formula  space group  case  method  remark  defect formation energy [eV]
NbWS3Se  #6  neutral vacancy on the W sublattice (VW), 36-atom host supercell, chemical potentials taken from the elemental phases  r2SCAN+D3(BJ)+SOC  doubtful: it includes the strain energy of another functional's geometry  5.48